Formula & Symmetry & System & Functional & Remark & Result \\
\hline
Ag5 Au4 In1 (1 0 0) surface & C2/m & film 7.2 angstroms in thickness & WC & doubtful & near-Fermi-level density of states (DOS, window half-width ≈ 0.2 eV) 0.238 states/eV per atom \\
VSnPtSe6 & Cm & sheet, 2 layers & r2SCAN+D3(BJ) & - & magnetization M 0.11 μB per atom \\
C6 Nb2 Si3 W1 & P3m1 & - & optB88-vdW & - & near-Fermi-level density of states (DOS, window half-width ≈ 0.4 eV) 0.294 states/eV per atom \\
Sr2BeP2 & Cmc21 & neutral Be interstitial, 30-atom cell & DFT (PBEsol) & - & near-Fermi-level density of states (DOS, window half-width ≈ 0.4 eV) 0.204 states/eV per atom \\
Cl6 Li1 Rb1 Te1 & P312 & neutral Li self-interstitial (Li$_{\mathrm{i}}$), vs. pure elements, 27 atoms/cell & r2SCAN meta-GGA & - & formation energy -1.40 eV \\
ordered FeS$_{0.5}$Te$_{0.125}$Se$_{0.375}$ & I4mm & - & rev-vdW-DF2 & - & V/N 17.5 Å3/atom \\
O6 Ta1 Ti2 & P4$_2$/mnm & - & DFT (PBEsol) & - & V/N 10.8 Å3/atom \\
Hg1 Te6 Zn5 & P3m1 & neutral Zn antisite on the Te site (Zn$_{\mathrm{Te}}$) (site 3 of 6), supercell of 36 atoms & DFT (PBEsol) & - & theoretical gap between the highest occupied and lowest unoccupied levels 0.000 eV; theoretical largest eigenvalue gap in the neighborhood of the Fermi level 0.203 eV \\
K2 Na1 Nb1 Se4 (1 0 0) surface & I$\bar{4}$2m & film 12.0 angstroms in thickness & HISS & - & valence band maximum below the vacuum level 6.45 eV \\
BaIr2As2 & I4/mmm & - & optB88-vdW & doubtful: it includes the strain energy of another functional's geometry & ΔH$_f$ -0.58 eV/atom \\
S1 Sb2 W1 (1 1 0) surface & C2/m & film 12.5 angstroms in thickness & r2SCAN meta-GGA & - & electron affinity (EA) 4.57 eV \\
Ti4 V9 & R$\bar{3}$m & neutral missing vanadium atom (Va$_{\mathrm{V}}$) (14-fold site), 52-atom cell, Ti-rich growth conditions & r2SCAN meta-GGA & - & formation energy 2.09 eV \\